Calculated properties

Task: estimate the DFT (LDA) result for Li2ZrTeO6 (space group R3, #146).
Answer: mean electron mass 0.79 m_e